DFT results

Within r2SCAN, KBaHgBi (F$\bar{4}$3m, no. 216) is found to have a mass density of 6.54 g/cc, a decomposition energy (negative if stable) of -23 meV/atom and an energy of cohesion of 2.17 eV per atom. Within r2SCAN, tellurium(IV) oxide (Pna2$_1$, no. 33) is found to have a mass density of 5.28 g/cc and an energy of cohesion of 3.67 eV per atom. Measurements on TeO2 (P41212) find a cohesive energy of 3.57 eV per atom (heats of formation). Measurements on TeO2 (paratellurite, P43212) find a density of 6.018 g/cm³ (X-ray). CrOsO$_4$ (P$\bar{4}$2$_1$m, no. 113) was studied in r2SCAN+U, where its mass density equals 8.15 g/cc, its decomposition energy (negative if stable) equals -37 meV/atom and its DOS at the Fermi level equals 0.05 per eV per atom. Cr4AlB4 (Immm) was studied in PBE, where its mass density equals 5.72 g/cc, its decomposition energy (negative if stable) equals -9 meV/atom, its energy of cohesion equals 5.50 eV per atom and its DOS at the Fermi level equals 0.39 per eV per atom. Within r2SCAN+rVV10, FeBrCl$_2$ (Pnnm, no. 58) is found to have a mass density of 3.80 g/cc, a decomposition energy (negative if stable) of 40 meV/atom and an energy of cohesion of 3.21 eV per atom. Within r2SCAN+D4, ZrCl2 (C2/m) is found to have a mass density of 4.00 g/cc, a decomposition energy (negative if stable) of 103 meV/atom and a DOS at the Fermi level of 0.17 per eV per atom. Within r2SCAN+rVV10, Ca$_2$IrZn$_3$ (R$\bar{3}$m, no. 166) is found to have a mass density of 7.15 g/cc, an energy of cohesion of 3.24 eV per atom and a DOS at the Fermi level of 0.57 per eV per atom. Within r2SCAN+rVV10, α-triberyllium dinitride is found to have a mass density of 2.75 g/cc, a decomposition energy (negative if stable) of -1242 meV/atom and an energy of cohesion of 5.51 eV per atom. In experiments on Be3N2 (Ia-3), the density is 2.709 g/cm³ (α, pycnometric).